We ran HSE06 hybrid DFT on Rb₂AgIrCl₆ [I4/m] and found that its bulk modulus is 27 GPa.

When Sn₃SSe₂Te₃ [P3m1] is calculated with r2SCAN+rVV10 (remark: doubtful: it relaxed to a cell whose proportions differ from the given one's by over 8%), the bulk modulus is 30 GPa.

When MoPd2Zn [I4/mmm] is calculated with r2SCAN meta-GGA, the bulk modulus is 202 GPa.

We ran DFT (PBEsol) on WIr₇ [Fm3̄m] and found that its bulk modulus is 384 GPa.